Calculated properties

monoclinic ZrO2 (space group P21/c), Hf on Zr's site next to interstitial O, charge +1, spin 1/2, about C1 symmetry, nucleus: Zr with 7 O at 2.07 to 2.27 Å, 3.23 Å from the atom with the most spin by r²SCAN on HSE06 geometries (remark: this charge is never the stable one; the isotropic part is numerically unsure by about 3 MHz; the isotropic part lacks core polarization; in a test radical the isotropic part was over 25% off the all-electron value) => isotropic component of the ⁹¹Zr hyperfine tensor 3.25 MHz